rev-vdW-DF2 predicts that c-[CCHCHCHCH] adsorbed on CoSi2(111) with Si termination (remark: this method missed its lab check) has a formation energy (against CH4(g) and H2(g)) of 5.64 eV.